First-principles data

1. BiAsO4 [I41/a], at 600 K: DFT-r2SCAN median free path of the heat carriers 1.6 nm, median velocity of the phonons responsible for heat conduction 1.9 km/s, median relaxation time of heat-carrying phonons 1.2 ps
2. cubic Sr<sub>6</sub>UO<sub>8</sub> [#225], at T = 300 K: r2SCAN+U median free path of the heat carriers 46 nm, median velocity of the phonons responsible for heat conduction 2.9 km/s, median relaxation time of heat-carrying phonons 15 ps
3. orthorhombic KP<sub>4</sub>N<sub>7</sub> [#62], at T = 300 K: DFT-r2SCAN median free path of the heat carriers 46 nm, median velocity of the phonons responsible for heat conduction 4.0 km/s, median relaxation time of heat-carrying phonons 12 ps
4. tetragonal AgInS<sub>2</sub>, at T = 300 K: DFT-r2SCAN median free path of the heat carriers 18 nm, median velocity of the phonons responsible for heat conduction 1.6 km/s, median relaxation time of heat-carrying phonons 11 ps